## SnZn5Se3TeS2 (Cm)
DFT-PBEsol results
mass per unit volume: 5.960 g/cm3
mean nearest-neighbor separation: 2.478 Å
lattice constant a: 12.70 Å
unit cell dimension b: 3.648 Å
unit-cell edge length c: 11.96 Å
β (conventional cell): 118.4 deg

## Cs2HfBr5I (I4mm, no. 107)
rev-vdW-DF2 results
remark: doubtful
electron effective mass: 1.36 mₑ

## calcium lead telluride (CaPb2Te3) (Immm, no. 71), +1% [010] uniaxial strain
PET-OMat-S (machine-learned potential) results
total energy per atom referenced to zero strain: 0.962 meV per atom
stress along the uniaxial loading direction (positive for tension): 0.866 GPa

## magnesium mercury zinc sulfide (Mg2HgZnS4) (Cm, no. 8)
MACE-MPA-0 (machine-learned potential) results
volume per atom: 23.3 Å3/atom

## Li2ScGaSe2Te2 (P1, no. 1)
PET-OMAD-S (machine-learned potential) results
E_f: -0.92 eV per atom

## PdNi2Sn intermetallic (P4/mmm, no. 123)
PET-OMat-S (machine-learned potential) results
polycrystalline shear modulus in the Voigt-Reuss-Hill approximation: 63.31 GPa
Young's modulus E in the Hill approximation: 167.6 GPa
elastic stiffness coefficient c11: 226.1 GPa
elastic stiffness coefficient c12: 121.4 GPa
elastic stiffness coefficient c13: 130.8 GPa
elastic stiffness coefficient c33: 205.3 GPa

## CuGeF6 (R-3, no. 148)
BEEF-vdW results
net magnetization: 0.12 μB per atom

## cubic bismuth tin oxide
DFT-HSE06 results
computed bandgap: 3.86 eV
experiment: Bi2Sn2O7 (phase not stated): optical gap 2.75 eV (Tauc plot, hydrothermal powder, UV-vis diffuse reflectance)

## Sn3Si3N8 (C2, no. 5)
mBEEF results
computed Eg (direct): 1.893 eV

## Bi5As4S (Immm, no. 71)
DFT-r2SCAN results
density of electronic states g(E) within roughly 0.2 eV on either side of the Fermi level: 0.467 states/eV per atom

## WCl3Br (C2/m, no. 12), 1 GPa
HSE06+D3 results
volume per atom: 24.1 Å3/atom

## bismuth nickel gallium oxide (BiNi2GaO6) (R3, no. 146)
DFT-HSE06 results
volume per atom: 10.6 Å3/atom

## Sn2Sb2Te3S2 (Cm, no. 8)
DFT-r2SCAN results
computed bandgap: 0.23 eV

## ZrRhAl5 intermetallic (P4/mmm, no. 123)
SCAN results
density of electronic states g(E) within roughly 0.2 eV on either side of the Fermi level: 0.310 states/eV per atom

## yttrium titanium aluminum oxide (Y3TiAl2O9) (P-3m1, no. 164)
DFT-PBEsol results
volume per atom: 10.4 Å3/atom

## PbGeSi (P-3m1, no. 164), (0001) biaxial strain, ε = +2.4%
HSEsol+SOC results
density of electronic states g(E) within roughly 0.2 eV on either side of the Fermi level: 0.395 states/eV per atom